Task: estimate the HSE06-D3(BJ)//r²SCAN+rVV10 result for the reaction O-H* + MoO2Cl2 → O-MoO2Cl* + HCl at a full inhibitor layer of butyltrihydroxysilane (bound by Si(nBu)(OH)3 + H* → SiC4H11O2* + H2O; 2.8 per nm²) on a-SiO$_{2}$ slab with 4.1 surface OH per nm² (1.45 nm² supercell) (remark: not checked against measurements; an unconfirmed saddle; one patch of a glass that a learned potential made; the slab has a lower form).
Answer: transition-state energy referenced to the reactants at infinite separation 0.28 eV and activation barrier from the adsorbed state 1.27 eV

Q: What does r²SCAN + a Boltzmann size-effect model give for CaNi$_{2}$P$_{2}$ [I4/mmm, tetragonal] (J ∥ [010] on (101), single crystal, Fuchs-Sondheimer-type diffuse surfaces with p = 0) (remark: not checked against measurements; its bulk resistivity comes from a calculation that missed its lab check)?
A: The line resistivity at 295 K (5 nm CD, aspect ratio 1) is 48.9 uOhm cm, the line resistivity at 295 K (10 nm CD, aspect ratio 1) is 33.5 uOhm cm and the line resistivity at 295 K (20 nm CD, aspect ratio 1) is 25.6 uOhm cm.

Q: What does RPBE//rev-vdW-DF2 give for Si$_{2}$H$_{6}$* → SiH$_{3}$SiH$_{2}$* + H* on Si-terminated C54-TiSi$_{2}$(111) with 10.3 Cl/nm² preadsorbed (surface cell area 1.36 nm²) (remark: the layer has a lower arrangement that the search missed; the barrier may be too high, as the path starts above the reactants' lowest state; the surface itself rearranges; counts from the reactant's rearranged layer; the top may be too high, as its layer is in a higher form than the reactant's; may include a further rebuilding of the surface; it binds differently on the clean surface)?
A: The transition-state energy relative to that on the clean surface, both referenced to the gas phase is 2.35 eV.

Task: estimate the HSE06 at r²SCAN's lattice result for a pair made of interstitial hydrogen and arsenic at the nitrogen position in wurtzite GaN (charge +1, Cs symmetry, local vibrational mode: the 2nd highest of 4, a bend or wag of H across its bond to N).
Answer: harmonic vibrational frequency (72-site supercell, single k-point) 1220 1/cm

Q: What does ωB97M-V//PBE0-D3(BJ) give for the gas-phase reaction CoCp(CO)2 → CoCp(CO) + CO (remark: this method missed its lab check; unsure, as CCSD(T) disagrees)?
A: The ΔH$_{rxn}$ at 298 K is 111.3 kJ mol⁻¹.

Q: What does HSE06 give for a pair made of an oxygen-site vacancy and a nitrogen antisite on the oxygen site in sinoite (N$_{2}$OSi$_{2}$) (charge 0, spin 1/2, about Cs symmetry, nucleus: N with 3 Si at 1.72 to 1.73 Å, 2.74 Å from the atom with the most spin, mean of 2 alike)?
A: The ¹⁴N HFC principal value A$_{ii}$ (lowest in magnitude) is -0.25 MHz, the intermediate-magnitude principal value of the ¹⁴N hyperfine tensor is -0.37 MHz, the principal ¹⁴N hyperfine coupling constant of largest magnitude is 5.22 MHz and the core-polarization correction to the ¹⁴N Fermi-contact hyperfine coupling is -1.67 MHz.

Q: What does r2SCAN give for O_i near the a-Al$_{2}$O$_{3}$/a-InGaZn$_{4}$O$_{7}$ interface (7.0 Å into the amorphous InGaZn4O7 from interface 2, bonded to 1 In + 3 Zn at charge +2, bonded to 1 Ga + 2 In + 1 Zn at charge -2) (remark: one site in one model; a metastable level in HSE06; the glass itself may hold the carrier; the defect moves or rebonds away from this site; the same calculation in HSE06 missed its lab check)?
A: The defect level (0/-1) above E$_{V}$ of a-InGaZn$_{4}$O$_{7}$ is 0.73 eV.

Q: What does ωB97M-V without VV10//ωB97X-D3(BJ) give for gaseous SiCpMe (name: (cyclopentadienyl)(methyl)silicon)?
A: The magnitude of the dipole moment is 0.94 D.

Q: What does r²SCAN molecular dynamics give for one impact of a neutral 50 eV Ar atom on Si(100)-2×1 fully covered by Cl-Si-Si-Cl dimers (incident at 75° from the normal, on a line that passes 1.52 Å from Cl 1.9 Å above the top and 0.90 Å from Cl 1.9 Å above the top, slab at 0 K) (remark: not checked against measurements; one trajectory, not a mean)?
A: The outgoing kinetic energy of the scattered argon projectile is 41.29 eV, the ratio of outgoing to incoming kinetic energy for scattered argon is 82.6 %, the final polar angle of the scattered Ar atom relative to the surface normal is 68 deg and the change in flight direction of the Ar projectile on reflection is 37 deg.

Task: estimate the HSE06 ΔSCF on r²SCAN geometries result for a pair made of a zirconium-site vacancy and tungsten at the hafnium position in HfO$_{4}$Zr [Pc, monoclinic] (polar orthorhombic phase, Hf and Zr in alternate (001) planes, charge -2, atom: O with 1 W at 1.78 Å and 1 Zr at 2.25 Å, 1.8 Å from the defect) (remark: such values missed their lab check).
Answer: O 1s binding energy shift with respect to the corresponding site in the pristine bulk 0.52 eV and O 1s XPS chemical shift vs. the mean of all oxygen sites in the defect-free crystal 0.28 eV

Q: What does RPBE on r²SCAN+rVV10 geometries give for Mg adatom on freestanding O-doped divacancy graphene with 4 O atoms substituted at the vacancy edge (remark: the same calculation in r2SCAN+rVV10 missed its lab check)?
A: The E$_{b}$ at the lowest-energy site, relative to the free atom (positive = bound) is -0.24 eV and the relative energy of the deepest site (zero: adatom on pristine sheet) is 0.19 eV.

Task: estimate the PBE0-D3(BJ)//ωB97X-D3(BJ) result for the gas-phase dissociation Fe(CO)(NO)2 → Fe(NO)2 + CO (remark: not checked against measurements).
Answer: BDE at 0 K 1.14 eV

Q: What does LAK + defect scattering theory give for interstitial boron in AlNi [Pm-3m, cubic] (remark: not checked against measurements)?
A: The residual resistivity increase per at.% of defects, dilute limit is 6.94 μΩ cm per at.%.

Q: What does HSE06 on r²SCAN geometries give for an O atom (bonded to 3 In and 1 Zn; 3.13 Å from the defect) at an O vacancy holding two H (charge 0; as two H on metals; the missing O was bonded to 3 In and 1 Zn; nearest metals In at 1.9 Å, In at 2.5 Å, In at 2.5 Å, Zn at 2.6 Å and In at 3.6 Å) in amorphous indium gallium zinc oxide with an atomic ratio of In:Ga:Zn = 5:1:3 (remark: such values missed their lab check; a learned potential made the glass)?
A: The nuclear quadrupole coupling constant C_Q of ¹⁷O is -1.95 MHz.

Q: What does transition-state theory on optB88-vdW//r²SCAN+rVV10 give for the reaction SiH3(nBu) → SiH2(nBu)* + H* (SiH3(nBu) = butylsilane) on bare W(110) (1.13 nm² cell, gas at 10 Pa) (remark: r2SCAN+rVV10 missed its lab check on sticking probabilities; an upper limit; no saddle was found)?
A: The lg(r$_{net}$ / s⁻¹) per site, competing pathways excluded, T = 150 °C is 4.4, the lg(r$_{net}$ / s⁻¹) per site, competing pathways excluded, T = 250 °C is 4.4, the lg(r$_{net}$ / s⁻¹) per site, competing pathways excluded, T = 350 °C is 4.4 and the lg(r$_{net}$ / s⁻¹) per site, competing pathways excluded, T = 450 °C is 4.3.

Task: estimate the r²SCAN-D4//ωB97X-D3(BJ) result for gaseous GeH3(OSiMe3) (name: (trimethylsiloxy)germane) (remark: not checked against measurements; the ion is at best metastable).
Answer: electron affinity (adiabatic) -0.32 eV and anion vertical electron detachment energy (VEDE) 1.63 eV

Task: estimate the ωB97X-V result for the transition state of the gas-phase reaction MoOCl4 + Si(NH2)(OSiH3)3 → Mo(OSi(OSiH3)3)(NH2)Cl4 (singlet path; second reactant: a molecular model of an amino group on oxide; surface modeled: silicon oxynitride).
Answer: d(Si–N) of the breaking bond 2.20 Å, Mayer bond order of the breaking Si–N bond 0.45, Mo-N distance (forming bond) 2.08 Å, BO_Mayer(Mo–N) of the forming bond 0.91, Si-O distance (forming bond) 1.76 Å and BO_Mayer(Si–O) of the forming bond 0.75

Task: estimate the ωB97X-D3(BJ) result for gaseous MoOBr4 (name: tetrabromooxomolybdenum).
Answer: zero-point vibrational energy 0.197 eV, lowest harmonic vibrational frequency 26 1/cm and ω$_{max}$ (harmonic) 1140 1/cm

Q: What does r²SCAN+rVV10 give for the etch step *NH + HF(g) → F (on 1 Si) + *NH-H (HF splitting its H-F bond; once the site has reacted with 1 HF) on bare β-Si$_{3}$N$_{4}$(10-10) slab (1.32 nm² surface cell) (remark: the surface is metastable, as it has a lower form)?
A: The vacuum-aligned HOMO level of the starting slab is -5.10 eV, the energy of the lowest unoccupied state of the initial slab, referenced to vacuum is -3.29 eV and the transition-state shift in the cell's outward dipole moment, referenced to the surface before the step is 0.08 e Å.

Task: estimate the ωB97M-V//ωB97X-D3(BJ) result for the gas-phase dissociative electron attachment e⁻ + Sb(SiMe3) → Sb + SiMe3⁻ (remark: not checked against measurements).
Answer: thermodynamic threshold (T = 0 K) 1.47 eV

Q: What does r²SCAN+rVV10 give for h-BN-like Al$_{0.75}$Sc$_{0.25}$N with 8.33% La substitution on the cation sublattice, layers constrained to be planar (in-plane cell vectors of the wurtzite phase's (0001) plane scaled by +1% biaxial strain, one special quasi-random Al$_{32}$Sc$_{12}$La$_{4}$N$_{48}$ cell) (remark: the same calculation in HSE06 missed its lab check)?
A: The calculated electronic band gap (counting any defect levels) is 1.82 eV.

Q: What does PBE0-D3(BJ)/SMD//B3LYP-D4 give for H$_{3}$PO$_{4}$-promoted Si–N hydrolysis of the silicon nitride model cluster Si(NH$_{2}$)$_{3}$-NHSi(NH$_{2}$)$_{3}$ in water (explicit solvation by 3 further H2O, 1 mol dm⁻³ etchant, associative mechanism as an alternative to the lowest route found) (remark: this method missed its lab check; ωB97M-V's Si-N barriers are far below those from measured etch rates)?
A: The overall free-energy barrier ΔG‡ (25 °C, largest climb from the reactants or any earlier minimum) is 44.5 kJ mol⁻¹.

Q: What does harmonic transition-state theory on rev-vdW-DF2 give for MoO(OH)Cl$_{2}$* → MoO$_{2}$Cl$_{2}$* + H* on Mo(111) (remark: this method missed its lab check on barriers)?
A: The log10 of the forward rate constant in s⁻¹ at 200 °C is 5.0, the log10 of the forward rate constant in s⁻¹ at 300 °C is 6.4, the log10 of the forward rate constant in s⁻¹ at 400 °C is 7.3 and the log₁₀(k_−1/s⁻¹), reverse step, per site with θ = 1 for each reacting adsorbate, T = 300 °C is 0.7.

Q: What does r²SCAN with HSE06 band edges give for aluminum at the carbon position in zinc-blende CSi (remark: this method missed its lab check on levels)?
A: The ZPL (h⁺ capture at q = -1) is 1.96 eV, the Franck-Condon shift d$_{FC}$ for capture of a hole by a center of charge -1 is 0.30 eV, the average phonon energy for hole capture in charge state -1 is 78 meV, the lower limit of the Huang-Rhys parameter for hole capture at q = -1 is 3.8, the classical NMP hole-capture barrier (initial charge state -1) is 2.29 eV and the emission FWHM at room temperature for hole capture in charge state -1 is 0.38 eV.